{"formula": "bare (110) face of tungsten", "case": "reaction HfI4 → HfI3* + I*, lateral cell area: 1.13 nm²", "xc": "r²SCAN+rVV10", "dTS(Hf–I) of the bond cleaved in the reaction [Å]": 4.06, "lower limit of the transition-state imaginary frequency [cm⁻¹]": 51, "ZPE contribution to the energy of the transition state measured from the separated reactants [eV]": 0.01}